Computed values

Q: What does DFT-PBE give for Te substituting for Sb in In2PSb (space group R3m) (1 in 7)?
A: The average DOS within approximately ±0.4 eV of the Fermi level is 0.118 states/eV per atom.

Q: What does PBE+D3(BJ) give for trigonal Hf$_2$SSe$_3$ (space group P-3m1)?
A: The electron effective mass is 0.39 m_0.

Q: What does HSE06@PBE give for a (100)-oriented orthorhombic CdHgS$_2$ surface (space group Pmn2$_1$) (t$_{film}$ = 4.2 Å)?
A: The calculated smallest direct gap is 2.768 eV.

Task: estimate the DFT-PBE result for a (110)-oriented triclinic Li$_9$Al$_4$ surface (space group P-1) (t$_{film}$ = 4.3 Å).
Answer: work function Φ 2.96 eV

Q: What does DFT-PBEsol give for Br substituting for Se in a sheet of Sb2SeTe2 (under +0.75% of biaxial strain in its plane, 14.3% Br)?
A: The thickness excluding van der Waals radii is 7.264 Å, the mean distance between the dopant and its 3 nearest neighbours is 3.036 Å and the change in the in-plane area per atom is 0.000 %.

Q: What does DFT-PBEsol give for neutral antisite Te on the Se sublattice in a sheet of HfSeTe (vs. pure elements, 48 atoms/cell)?
A: The defect formation energy is 0.82 eV.

Q: What does DFT-r2SCAN give for a neutral P vacancy in marcasite ruthenium diphosphide (24-atom supercell)?
A: The average outward breathing displacement of the defect's nearest neighbours is 0.177 Å and the maximum change in position of a host atom is 0.337 Å.

Task: estimate the DFT-PBEsol result for monoclinic Cd$_6$S$_5$Se (space group Cm).
Answer: lattice constant a 15.34 Å, lattice parameter b 4.159 Å, c-axis length 9.887 Å, D$_{calc}$ 4.986 g/cm^3, ⟨d$_{NN}$⟩ 2.532 Å and β angle of the conventional unit cell 105.2 deg

Q: What does PBE+D3 give for monoclinic InGaAlN$_3$ (space group P2$_1$)?
A: The harmonic average of the effective mass of holes over crystal directions is 0.466 m_0.

Q: What does WC give for a (10-10) slab of moncheite (platinum ditelluride) (t$_{film}$ = 7.0 Å) (remark: doubtful: it includes the strain energy of another functional's geometry)?
A: The surface energy per unit area is 0.55 J/m2.

Task: estimate the DFT-PBE result for a neutral Te vacancy (next to 2 In and 4 Li) in tetragonal lithium indium ditelluride (space group P4/mmm) (32-atom supercell) (remark: doubtful).
Answer: average DOS within approximately ±0.4 eV of the Fermi level 0.365 states/eV per atom

Q: What does AM05 give for a (101)-oriented tetragonal SrCo$_2$As$_2$ surface (space group I4/mmm) (t$_{film}$ = 7.5 Å)?
A: The average DOS within approximately ±0.2 eV of the Fermi level is 0.572 states/eV per atom and the largest atomic spin magnetic moment is 0.000 Bohr magnetons.